According to SevenNet-l3i5 (machine-learned potential), zinc blende InP in F-43m has a Hill shear modulus of 37.65 GPa, a Young's modulus (Voigt–Reuss–Hill average) of 94.57 GPa, an elastic stiffness constant C11 of 106.6 GPa, an elastic stiffness constant C12 of 43.52 GPa, an elastic stiffness constant C44 of 42.39 GPa and a ν (Hill average) of 0.256. Measurements on it find a shear modulus of 33 GPa, a Young's modulus of 86 GPa, a C11 of 102.2 GPa (zinc-blende, single crystal, 298 K, average of three measurements, ultrasound velocity), a C12 of 57.6 GPa (cubic ZnS structure), a C44 of 45.6 GPa (zincblende, 300 K) and a Poisson's ratio of 0.36.
At the DFT (PBEsol) level, HfOsSi in P-62m (-2.4% uniaxial strain along [11-20]) shows an energy difference ΔE with respect to the unstrained lattice of 9.244 meV/atom and a σ (uniaxial, tension positive) of -7.995 GPa.
According to DFT-LDA, monoclinic S6Se2Sn3V in P2/m (-1.6% biaxial strain in the (001) plane) has a total magnetic moment per atom of 0.06 Bohr magnetons per atom.
According to optB88-vdW, monoclinic BiSbTe3 in P2_1/m has a volume of 35.9 A^3/atom.